First-principles data

Formula	Symmetry	Functional	Result
Sr3Se2S	P-3m1	r2SCAN+rVV10	theoretical least direct gap 3.16 eV
Bi$_{2}$WO$_{4}$(TeO$_{3}$)$_{2}$	C2/c, monoclinic	r2SCAN+rVV10	theoretical least direct gap 3.26 eV; theoretical band gap with spin-orbit coupling 2.85 eV
NH4ZnBP2O8	P-1	r²SCAN	theoretical least direct gap 5.74 eV
CuAuIn$_{2}$Te$_{4}$	I$\bar{4}$, tetragonal	r2SCAN+rVV10	theoretical least direct gap 0.09 eV; theoretical band gap with spin-orbit coupling 0.00 eV
Ge(SO$_{4}$)$_{2}$	C2/c, monoclinic	r2SCAN+rVV10	theoretical least direct gap 4.85 eV